Crystal & Case & Theory & Remark & Result \\
\hline
the bcc Mo(110) / Pmmn Cu3Al(100) junction & listed from the bottom up, matched at 10:3 surface cells, strained by up to 1.1%, each crystal's close-packed rows turned from the last one's by 5° & r2SCAN & an idealized interface & interlayer spacing between the lower Mo and the upper Cu$_{3}$Al 2.29 Å; shortest Mo-Al distance between the lower Mo and the upper Cu$_{3}$Al 2.70 Å; shortest Mo-Cu distance between the lower Mo and the upper Cu$_{3}$Al 2.66 Å \\
the hcp Ru(0001) / 15 atomic planes of N-terminated rock-salt TiN(111) / hcp Ru(0001) junction & listed from the bottom up, matched at 9:7:9 surface cells, strained by up to 1.6%, each crystal's close-packed rows turned from the last one's by 19° then 19° & r2SCAN & an idealized interface & interlayer separation, TiN to upper ruthenium 1.77 Å; shortest interfacial N-Ru distance, TiN to top Ru 2.00 Å; shortest interfacial Ti-Ru distance, TiN to top Ru 2.83 Å \\
the bcc Mo(110) / D022 Al3Nb(112) junction & listed from the bottom up, matched at 12:3 surface cells, strained by up to 0.7%, close-packed rows parallel & r2SCAN & an idealized interface & interlayer spacing between the lower Mo and the upper Al$_{3}$Nb 2.29 Å; shortest Mo-Al distance between the lower Mo and the upper Al$_{3}$Nb 2.63 Å; shortest Mo-Nb distance between the lower Mo and the upper Al$_{3}$Nb 2.71 Å \\
fcc Cu(111) capped by fcc Rh(111) & bottom layer named first, 13:12 surface-cell coincidence, residual strain ≤ 1.1%, close-packed rows at 16° to those of the preceding crystal & r2SCAN & an idealized interface & Cu–Rh interlayer distance (Cu below, Rh above) 2.25 Å; min. interfacial d(Cu-Rh) (bottom Cu to top Rh) 2.44 Å \\
C54 TiSi2(001) / 4 atomic planes of bcc W(110) / C54 TiSi2(001) junction & stack order bottom-up, domain matching of 4:11:4 surface cells, strains within 2.2%, in-plane rotations of close-packed directions of 13° and 13° across successive interfaces, axis convention a < b < c & r2SCAN & an idealized interface & interlayer spacing (between the W and the upper TiSi2) 2.25 Å; minimum W–Si separation between W and the overlying TiSi$_{2}$ 2.46 Å; minimum W–Ti separation between W and the overlying TiSi$_{2}$ 2.57 Å \\
fcc Ir(111)/CsCl-type RhAl(110) interface & stacking listed from the bottom, 15:8 coincidence supercell, up to 1.6% strain, close-packed rows aligned & r2SCAN & an idealized interface & interlayer spacing between the lower Ir and the upper RhAl 2.25 Å; shortest Ir-Al distance between the lower Ir and the upper RhAl 2.54 Å; shortest Ir-Rh distance between the lower Ir and the upper RhAl 2.68 Å \\
hcp Ru(0001) / 1 atomic plane of bcc Ta(110) / hcp Ru(0001) junction & bottom/middle/top, surface cell ratio 11:9:11, ε$_{max}$ = 0.1%, in-plane rotation of close-packed rows between adjacent crystals 5° (lower interface), 5° (upper interface) & r2SCAN & an idealized interface & d$_{interlayer}$ (Ta/top Ru) 2.24 Å; shortest Ta–Ru bond length at the upper Ta/Ru interface 2.56 Å \\
the bcc Mo(110) / Si-terminated fluorite CoSi2(111) junction & listed from the bottom up, matched at 15:8 surface cells, strained by up to 2.4%, each crystal's close-packed rows turned from the last one's by 5° & r2SCAN & an idealized interface; a layer is distorted or partly rebuilt & interlayer spacing between the lower Mo and the upper CoSi$_{2}$ 1.75 Å; shortest Mo-Si distance between the lower Mo and the upper CoSi$_{2}$ 2.40 Å; shortest Mo-Co distance between the lower Mo and the upper CoSi$_{2}$ 2.64 Å \\
fcc Rh(111) / Si-terminated fluorite NiSi2(111) junction & bottom layer named first, 13:7 surface-cell coincidence, residual strain ≤ 2%, close-packed rows at 5° to those of the preceding crystal & r2SCAN & an idealized interface & interlayer spacing between the lower Rh and the upper NiSi$_{2}$ 1.74 Å; shortest Rh-Si distance between the lower Rh and the upper NiSi$_{2}$ 2.22 Å; shortest Rh-Ni distance between the lower Rh and the upper NiSi$_{2}$ 2.66 Å \\